Simulation summary

Task: estimate the PBEsol result for ZrNbN₂ in P4/mmm, no. 123.
Answer: electronic density of states near the Fermi level (within about 0.2 eV) 0.434 states/eV per atom